Relaxed structures from a DFT study of the reaction MoOCl4* → MoOCl3* + Cl* on Si-terminated Mo3Si(110) precovered with 3.0 N(CH3)2 per nm²

They can include metastable forms and reference structures, such as a clean host or a free molecule. Learned potentials proposed many of the starting structures, and made any amorphous part.

A slab (C8H24Mo48N4Si24), relaxed in rev-vdW-DF2 with the first 32 atoms held:
108
Lattice="11.9807 0 0 -3.9936 11.2955 0 0 0 25" pbc="T T F"
Si 5.99 0 6
Si 9.984 1.412 6
Si 1.997 2.824 6
Si 5.99 4.236 6
Si -1.997 5.648 6
Si 1.997 7.06 6
Si 5.99 8.472 6
Si -1.997 9.884 6
Mo 0.499 0.706 6.865
Mo 3.494 0.706 6.865
Mo -0.499 3.53 6.865
Mo 8.486 3.53 6.865
Mo 4.493 6.354 6.865
Mo 7.488 6.354 6.865
Mo 0.499 9.178 6.865
Mo 3.494 9.178 6.865
Mo 7.987 0.706 7.729
Mo 5.99 2.118 7.729
Mo 3.994 3.53 7.729
Mo 1.997 4.942 7.729
Mo 0 6.354 7.729
Mo -1.997 7.766 7.729
Mo 7.987 9.178 7.729
Mo 5.99 10.589 7.729
Mo 1.498 2.118 8.594
Mo 10.483 2.118 8.594
Mo 6.489 4.942 8.594
Mo 9.485 4.942 8.594
Mo 2.496 7.766 8.594
Mo 5.491 7.766 8.594
Mo -1.498 10.589 8.594
Mo 1.498 10.589 8.594
Si 0.001 0.007 9.426
Si 3.994 1.397 9.437
Si 7.99 2.833 9.427
Si 0.004 4.223 9.422
Si 4.009 5.662 9.44
Si 3.991 9.879 9.447
Si 7.973 7.059 9.455
Si 0.002 8.469 9.465
Mo 9.412 0.625 10.313
Mo 6.559 0.783 10.323
Mo 5.431 3.446 10.323
Mo 2.573 3.614 10.302
Mo 1.436 6.292 10.325
Mo -1.463 6.408 10.322
Mo -2.517 9.115 10.326
Mo 6.526 9.255 10.334
Mo 2.019 0.705 11.137
Mo 0.005 2.115 11.135
Mo 9.97 3.525 11.13
Mo 7.983 4.926 11.136
Mo 2.008 9.188 11.134
Mo 5.978 6.345 11.188
Mo 3.988 7.757 11.155
Mo -0.001 10.588 11.174
Mo 0.396 4.829 11.99
Mo 7.6 10.704 11.992
Mo 4.449 2.06 12.11
Mo 7.554 2.19 12.107
Mo 3.51 5.005 12.117
Mo 8.486 7.725 12.052
Mo -0.498 7.803 12.122
Mo 4.428 10.462 12.16
Si 6.063 0.075 12.688
Si 9.944 1.335 12.658
Si 2.026 2.902 12.66
Si 5.942 4.164 12.696
Si 1.96 7.029 12.724
Si 6.089 8.497 12.742
Si -1.999 5.654 12.849
Si -1.999 9.842 12.867
N 0.864 7.507 14.134
N 5.247 9.366 14.145
H 3.618 8.032 14.309
H 1.429 9.544 14.277
H 3.033 0.768 14.378
N 9.572 5.218 14.516
H 0.485 5.463 14.571
H 7.983 6.595 14.62
N -2.073 10.293 14.582
H 6.95 10.579 14.565
H -0.969 3.687 14.662
C 0.996 8.753 14.901
H 7.524 4.923 15.012
C 4.275 8.622 14.958
H 9.36 3.182 15.091
C 8.339 5.676 15.116
C 0.533 6.435 15.086
H 8.804 8.584 15.104
C 6.079 10.143 15.079
C 2.544 0.171 15.16
C 10.086 4.024 15.152
H 0.004 9.08 15.239
H -0.449 6.623 15.548
H 3.673 9.332 15.545
H 5.488 10.97 15.508
C -2.616 9.398 15.584
H 1.799 0.813 15.67
H 4.792 7.935 15.655
H 1.635 8.599 15.788
H 1.31 6.37 15.871
H 6.437 9.492 15.896
H -0.682 11.185 15.909
H 10.298 4.21 16.223
H 8.476 5.883 16.195
H -1.82 8.944 16.211
H -3.295 9.941 16.267
